Simulation summary

Crystal	System	Method	Remark	Binding energy (positive if bound) relative to 2 separate atoms of interstitial H 5.4 Å into the amorphous HfO2 (Fermi level at the VBM of amorphous In2O3) [eV]	Binding energy (positive if bound) relative to 2 separate atoms of interstitial H 5.4 Å into the amorphous HfO2 (Fermi level at mid-gap of amorphous In2O3) [eV]	Binding energy (positive if bound) relative to 2 separate atoms of interstitial H 5.4 Å into the amorphous HfO2 (Fermi level at the CBM of amorphous In2O3) [eV]
defect complex V_O + 2 H near the heterointerface of an amorphous HfO2 film on amorphous In2O3	a-HfO2 side of interface 1, d = 0.0 Å	hybrid DFT (HSE06)	one site in one model; a lower structure may be missing; the passivant doesn't stay bonded at the defect; a nearby site is lower; a lower state of another sort isn't counted; its depth differs with its charge; not checked against measurements	-0.02	-0.02	-0.02